Calculated properties

a-HfO₂ slab with 6.7 surface OH per nm², reaction O-H* + Hf(NMe2)4 → O-Hf(NMe2)3* + HNMe2 (Hf(NMe2)4 = tetrakis(dimethylamido)hafnium) at a full inhibitor layer of (3-aminopropyl)triethoxysilane (bound by APTES + H* → SiC7H18NO2* + C2H6O; 1.7 per nm²), less one molecule per cell,, surface cell area 1.19 nm², p = 10 Pa | transition-state theory on rev-vdW-DF2//r2SCAN+rVV10 (remark: not checked against measurements; one patch of a glass that a learned potential made; the reference layer relaxed to a lower form; with estimated vibrations) | log10 of the net rate per site in s⁻¹ at 150 °C, ignoring competing reactions: 4.1 | log10 of the net rate per site in s⁻¹ at 250 °C, ignoring competing reactions: 2.9 | log10 of the net rate per site in s⁻¹ at 350 °C, ignoring competing reactions: 1.6
SiO₂ (amorphous, dried, strained exposed Si, 1.4 free OH/nm²), reaction O-H* + HfCl4 → O-HfCl3* + HCl, surface cell area 1.45 nm², p = 10 Pa | transition-state theory on optB88-vdW//r2SCAN+rVV10 (remark: r2SCAN+rVV10 missed its lab check on sticking probabilities; a lower path may exist; one patch of a glass that a learned potential made; the slab has a lower form; with estimated vibrations) | log10 of the net rate per site in s⁻¹ at 150 °C, ignoring competing reactions: 3.6 | log10 of the net rate per site in s⁻¹ at 250 °C, ignoring competing reactions: 3.4 | log10 of the net rate per site in s⁻¹ at 350 °C, ignoring competing reactions: 2.8 | log10 of the net rate per site in s⁻¹ at 450 °C, ignoring competing reactions: 2.4
bare TiN(100) slab, reaction MoCl5 → MoCl4* + Cl* at a full inhibitor layer of ethanethiol (bound by EtSH → C2H5S* + ½ H2; 5.0 per nm²), less one molecule per cell,, surface cell area 1.78 nm², p = 10 Pa | transition-state theory on r2SCAN+rVV10 (remark: not checked against measurements; from a constrained structure, not a true saddle; the product can fall back, so it assumes a further step that takes 1 s; with estimated vibrations) | log10 of the net rate per site in s⁻¹ at 250 °C, ignoring competing reactions: -2.5 | log10 of the net rate per site in s⁻¹ at 400 °C, ignoring competing reactions: -1.8 | log10 of the net rate per site in s⁻¹ at 550 °C, ignoring competing reactions: -1.4